Simulation summary

r2SCAN run on SrRuAlO6 [P312], neutral Sr interstitial, 27-atom cell, from the pure elements finished: ΔEf = -5.48 eV
PBEsol run on As3AuNi4Y2 [P-4m2], Y_Ni^0 (site 1 of 3), 30-atom cell, from the pure elements finished: ΔEf = 1.38 eV
r2SCAN run on half-Heusler AsIrZr [F-43m], V_As^0, 48-atom cell, from the pure elements finished: ΔEf = 5.00 eV
r2SCAN run on YIrZn [Cmcm], neutral Ir vacancy, 36-atom cell, from the pure elements finished: ΔEf = 1.76 eV
HSE06 run on As2BGa3N2 [Cm], V_As^0 (next to 2 B and 2 Ga), 32-atom cell, from the pure elements (remark: doubtful: it includes the strain energy of another functional's geometry) finished: ΔEf = 2.73 eV
r2SCAN run on In6Mg6Sr [C2/m], V_Mg^0 (site 2 of 3), 26-atom cell, from the pure elements (remark: doubtful) finished: ΔEf = 0.71 eV
HSE06 run on Al4RuTaTi2 [Pmm2], Ti_Ta^0, 32-atom cell, from the pure elements (remark: doubtful: it includes the strain energy of another functional's geometry) finished: ΔEf = -0.44 eV
r2SCAN run on Pb4SSe3 [P21/m], neutral S vacancy, 32-atom cell, from the pure elements finished: ΔEf = 2.46 eV
r2SCAN run on Co4MoNb [R-3m], Co_Nb^0, 36-atom cell, from the pure elements (remark: doubtful) finished: ΔEf = 0.54 eV
HSE06 run on AlGa3La3 [P-1], Al_Ga^0 (next to 1 Al and 1 Ga), 28-atom cell, from the pure elements (remark: doubtful: it includes the strain energy of another functional's geometry) finished: ΔEf = 0.50 eV
r²SCAN+SOC run on AgSr2Zn [P4/mmm], Ag_i^0, 32-atom cell, from the pure elements (remark: doubtful: it includes the strain energy of another functional's geometry) finished: ΔEf = 0.70 eV
HSE06 run on PtAgCu6 [P4/mmm], neutral Cu vacancy (next to 4 Ag and 8 Cu), 32-atom cell, from the pure elements (remark: doubtful: it includes the strain energy of another functional's geometry) finished: ΔEf = 0.76 eV
r2SCAN run on GaMgPd2Sr [I-4m2], Pd_Ga^0, 25-atom cell, from the pure elements finished: ΔEf = 0.30 eV
PBEsol run on Al5InP6 [C222], In_P^0 (next to 4 Al), 24-atom cell, from the pure elements finished: ΔEf = 3.78 eV
PET-MAD-S 1.6 (machine-learned potential) run on CaGeRhSi2 [I4mm], V_Ge^0, 25-atom cell, from the pure elements finished: ΔEf = 1.74 eV
r2SCAN run on Ge2PdPt5Si [Cm], V_Pt^0 (site 2 of 3), 27-atom cell, from the pure elements finished: ΔEf = 0.82 eV
PBEsol run on O6Ti2V [P4_2/mnm], H_i^0, 36-atom cell, from the pure elements finished: ΔEf = 1.11 eV
MACE-MPA-0 (machine-learned potential) run on ordered W0.625Mo0.375 [R32], V_Mo^0, 32-atom cell, W-rich finished: ΔEf = 3.67 eV
HSE06 run on CHf4N4Nb [R3m], V_N^0 (site 2 of 4), 30-atom cell, from the pure elements (remark: doubtful: it includes the strain energy of another functional's geometry) finished: ΔEf = 2.10 eV
PBEsol run on Be2Zn4SeTe5 [Cm], neutral Be vacancy (next to 4 Te), 36-atom cell, from the pure elements finished: ΔEf = 1.77 eV
SevenNet-0 (machine-learned potential) run on AgAl4Ca2Ga3 [P-4m2], Al_i^0, 30-atom cell, from the pure elements finished: ΔEf = 1.25 eV
HSE06 run on HfMoRhZr [P4mm], V_Mo^0, 32-atom cell, from the pure elements (remark: doubtful: it includes the strain energy of another functional's geometry) finished: ΔEf = 2.10 eV
PBEsol run on AlAs4Ga6Sb3 [Cm], V_As^0 (site 1 of 4), 42-atom cell, from the pure elements finished: ΔEf = 2.42 eV
MS1 run on Al2N6Sc3Y [P2/m], Y_Sc^0 (site 2 of 2), 24-atom cell, from the pure elements (remark: doubtful: it includes the strain energy of another functional's geometry) finished: ΔEf = 0.70 eV